With DFT (r2SCAN), we obtain for RbKCO3 in #15 an energy of formation of -1.91 eV/atom.